First-principles data

* orthorhombic Ni₆Zr₂HfMg₃ (No. 71): r2SCAN+rVV10 enthalpy of formation -0.30 eV/atom
* orthorhombic Hg₃CdSTe₃ (No. 38): rSCAN (remark: doubtful: it includes the strain energy of another functional's geometry) enthalpy of formation -0.28 eV/atom
* triclinic SnInAgTeSe₃ (No. 1): HSE06 enthalpy of formation -0.44 eV/atom
* tetragonal InAuY₂ (No. 123): PBEsol enthalpy of formation -0.72 eV/atom
* triclinic HfTeSe₂S₂ (No. 2): rev-vdW-DF2 (remark: doubtful: it includes the strain energy of another functional's geometry) enthalpy of formation -0.76 eV/atom
* Cs3RbO4 (C2): MACE-MPA-0 (machine-learned potential) enthalpy of formation -1.11 eV/atom
* rhombohedral Zn₃Pb₂S₃Se₂ (No. 160): r2SCAN enthalpy of formation -0.68 eV/atom
* monoclinic V₂NbHfC₄ (No. 10): r2SCAN enthalpy of formation -0.69 eV/atom
* tetragonal Sn₃CuLa (No. 107): revTPSS enthalpy of formation -0.44 eV/atom
* tetragonal Cd₄MgO₅ (No. 87): RPA@r2SCAN enthalpy of formation -1.58 eV/atom
* Nb2Mo4RhPt (Pmmm): PET-OMat-S (machine-learned potential) enthalpy of formation -0.15 eV/atom
* RuAsP (Pmn21): TPSS (remark: doubtful: it includes the strain energy of another functional's geometry) enthalpy of formation -0.46 eV/atom
* tetragonal HgAg₂Se₄ (No. 88): rMS-RPBEl enthalpy of formation 0.09 eV/atom
* tetragonal CdMgSi₂P₄ (No. 82): LDA enthalpy of formation -0.33 eV/atom
* tetragonal VZr₂C₃ (No. 123): PET-OMat-S (machine-learned potential) enthalpy of formation -0.62 eV/atom
* tetragonal CuY₄La (No. 123): SevenNet-0 (machine-learned potential) enthalpy of formation -0.07 eV/atom
* monoclinic Mg₂SeS₃ (No. 6): HSE06 enthalpy of formation -0.91 eV/atom
* Hf2Ta2C3N (Pmmm): r2SCAN enthalpy of formation -1.14 eV/atom
* tetragonal Na₂Cs₂SeIBr (No. 107): rSCAN (remark: doubtful: it includes the strain energy of another functional's geometry) enthalpy of formation -1.55 eV/atom
* trigonal V₂WTaC₄ (No. 156): HSE06 (remark: doubtful: it includes the strain energy of another functional's geometry) enthalpy of formation -0.16 eV/atom
* hexagonal TiZrOSe (No. 187): r2SCAN enthalpy of formation -1.81 eV/atom
* tetragonal InZrTi (No. 107): N12 enthalpy of formation -0.19 eV/atom
* tetragonal RuMoTi (No. 129): r2SCAN enthalpy of formation -0.28 eV/atom
* trigonal FeSc₅Se₆ (No. 162): HSE06 (remark: not the ground state) enthalpy of formation -1.59 eV/atom